Calculated properties

Task: estimate the EAM (force field) result for the (11-20) surface of CoCu6Al (space group R-3m) (6.0 Å film).
Answer: E_surf 1.5 J m-2

Q: What does r2SCAN give for a neutral selenium monovacancy (VSe) in Pd2SeS3 (space group P21) (24-site supercell)?
A: The calculated largest energy gap near the Fermi level is 0.226 eV and the calculated HOMO-LUMO gap is 0.226 eV.

Q: What does r2SCAN give for neutral antisite lanthanum on the zirconium sublattice (LaZr) in LaZrTaN3 (space group P21/m) (24-site supercell)?
A: The average outward relaxation of the first-neighbor shell around the defect is 0.135 Å and the maximum change in position of a host atom is 0.151 Å.

Task: estimate the N12 result for Sc substituting for Y in M'-YTaO4 (space group P2/c) (1 in 4) (remark: doubtful: it includes the strain energy of another functional's geometry).
Answer: substitutional energy 1.0 eV

Task: estimate the r²SCAN+rVV10 result for the neutral ruthenium self-interstitial (Ru_i) in SrRuP (space group P4/nmm) (24-atom host supercell, chemical potentials taken from the elemental phases).
Answer: energy of formation 1.8 eV

Q: What does HSEsol give for the (0 1 0) surface of TiCu2 (space group Cmcm) (film 6.8 angstroms in thickness)?
A: The mean density of states in a window of roughly ±0.4 eV centred on EF is 0.450 states/eV per atom.

Q: What does HSE06 give for Ti substituting for In in Nb3In (space group Pm-3n) (1 in 8)?
A: The substitutional energy is -0.5 eV.

Q: What does HSE06 give for a neutral carbon monovacancy (VC) (next to 6 W) in Ta3W3C2N4 (space group P3m1) (48-site supercell)?
A: The mean density of states in a window of roughly ±0.4 eV centred on EF is 0.134 states/eV per atom.

Task: estimate the B3LYP result for neutral antisite titanium on the silicon sublattice (TiSi) in TiSiO4 (space group F-43m) (24-site supercell).
Answer: calculated largest energy gap near the Fermi level 5.888 eV and calculated HOMO-LUMO gap 5.888 eV

Q: What does WC give for an antimony dopant on a zinc site (SbZn) (site 1 of 2) in MgBeZn2Te4 (space group P3m1) (1/8 substitution)?
A: The M_tot per cell is 0.943 μ_B and the maximum atom-resolved spin moment is 0.208 μ_B.

Task: estimate the PBEsol result for Ta8NiPt3 (space group P422).
Answer: mean density of states in a window of roughly ±0.4 eV centred on EF 0.780 states/eV per atom, Voigt–Reuss–Hill shear modulus 105.4 GPa, Young's modulus E in the Hill approximation 277.0 GPa, frequency of the highest optical mode at Γ in the computed cell 311.2 cm-1, mixing energy relative to Ta2Ni and Ta2Pt in the I4/mcm structure -0.618 meV per atom and isotropic Poisson ratio (VRH) 0.314

Q: What does MS0 give for a ruthenium dopant on a silver site (RuAg) in delafossite AgAlO2 (space group R-3m) (1/7 substitution) (remark: doubtful: differences from other cells or methods may come from unequal k-meshes, smearings or other settings)?
A: The maximum atom-resolved spin moment is 2.234 μ_B.

Q: What does HSE06 give for the (1 1 0) surface of Mg4Rh5Ge (space group P4/mmm) (film 6.5 angstroms in thickness) (remark: doubtful: it includes the strain energy of another functional's geometry)?
A: The E_surf is 1.7 J m-2.

Task: estimate the HSE06+D3 result for a sheet of SrMgBiI (space group R-3m) (2-layer).
Answer: electron affinity χ 3.4 eV

Q: What does PBEsol+DMFT give for V substituting for Pb in rock-salt PbTe (space group Fm-3m) (1 in 16)?
A: The largest long-lived d-shell local moment in the paramagnetic state is 3.157 μ_B and the maximum instantaneous local moment of a d shell is 3.285 μ_B.

Task: estimate the PBEsol result for a neutral hafnium monovacancy (VHf) (next to 3 C and 3 N) in HfZrCN (space group P3m1) (32-atom host supercell, chemical potentials taken from the elemental phases).
Answer: energy of formation 7.1 eV

Task: estimate the PBEsol result for a neutral Y vacancy (13-fold site) in Y9Al3N2 (space group P-3m1) (28-atom cell).
Answer: mean density of states in a window of roughly ±0.4 eV centred on EF 0.665 states/eV per atom

Q: What does optB88-vdW give for a sodium dopant on a hafnium site (NaHf) in HfTe3 (space group P21/m) (1/8 substitution)?
A: The mean density of states in a window of roughly ±0.4 eV centred on EF is 0.378 states/eV per atom.

Task: estimate the r²SCAN+rVV10 result for a gold dopant on a vanadium site (Au_V) in B2 VRu (space group Pm-3m) (1/16 substitution).
Answer: mean density of states in a window of roughly ±0.4 eV centred on EF 1.183 states/eV per atom

Task: estimate the r2SCAN result for Ti2PdN (space group R-3m).
Answer: mean density of states in a window of roughly ±0.2 eV centred on EF 0.552 states/eV per atom and mean Fermi velocity ⟨vF⟩ 3.397 10⁵ m/s

Task: estimate the PET-OMat-S (machine-learned potential) result for the (1 1 0) surface of BaCaZnAs2 (space group Cmc21) (film 12.5 angstroms in thickness).
Answer: E_surf 0.7 J m-2

Q: What does PBEsol give for a neutral boron interstitial (B_i) in NaBa2Ta3O9 (space group P-3m1) (30-site supercell)?
A: The mean density of states in a window of roughly ±0.4 eV centred on EF is 0.191 states/eV per atom.

Q: What does HSE06 give for the (3 1 1) surface of L12 Ni3Si (film 6.3 angstroms in thickness) (remark: doubtful: it includes the strain energy of another functional's geometry)?
A: The E_surf is 2.3 J m-2.

Q: What does optB88-vdW give for a zirconium dopant on a hafnium site (ZrHf) in Ti2HfCN2 (space group P-3m1) (25% Zr doping)?
A: The mean density of states in a window of roughly ±0.4 eV centred on EF is 0.342 states/eV per atom.